Compound & Case & Functional & Energy of mixing from GeP and SiP as such sheets [meV/atom] \\
\hline
Ge1 P6 Si5 & two-dimensional crystal & PET-OMAD-S (machine-learned potential) & 3.614 \\